* SnSSe, sheet, ε_biax = +0.8% in plane: DFT (PBE) me* 0.35 m_0
* Mg5ZnO6 (space group C2/m), -1% equibiaxial strain in (001): DFT (PBE) me* 0.33 m_0
* tetragonal BaTiO3 (space group P4mm): DFT (PBEsol) me* 0.59 m_0; vs expt.: electron mass = 6.5 m_e (n-type)
* La2ScAlO6 (space group R-3): DFT (PBEsol) (remark: doubtful) me* 2.36 m_0
* Ca2PbZrO6 (space group Fm-3m): DFT (PBE) (remark: doubtful) me* 0.38 m_0
* YAlN2 (space group Pmmn): mBJ (remark: doubtful) me* 0.42 m_0
* beta-Sn3N4 (space group P63/m): DFT (PBE) (remark: doubtful: the gap is so narrow that the bands may be inverted) me* 0.10 m_0
* KBiSn2O6 (space group Amm2), +2% uniaxial deformation along [010]: DFT (PBE) me* 0.32 m_0
* In2Al8P5Sb5 (space group Cm), +4.5% uniaxial strain along [010]: PBE+D3 me* 0.44 m_0
* Pb3ZrTi2O9 (space group Cm), -0.5% equibiaxial strain in (001): DFT (PBEsol) (remark: doubtful) me* 0.81 m_0
* HfTiO4 (space group Pmmn), at 4 GPa: optB88-vdW me* 0.96 m_0
* SiO2 (space group P6222): GLLB-SC me* 0.56 m_0; vs expt.: SiO2 (amorphous): electron mass = 0.5 m_e (film, tunnelling effective mass, thermally grown thin oxide, Fowler-Nordheim tunnelling)
* AlZnInO4 (space group R3m): r2SCAN meta-GGA me* 0.28 m_0
* ordered Mg0.5Zn0.5Se (space group P3m1): r²SCAN+D3(BJ) me* 0.16 m_0
* BiSbSe2Te (space group R3m): PBEsol+D3 (remark: doubtful: the gap is so narrow that the bands may be inverted) me* 0.11 m_0
* B2NP (space group P-6m2), under 4.5 GPa pressure: rev-vdW-DF2 me* 0.10 m_0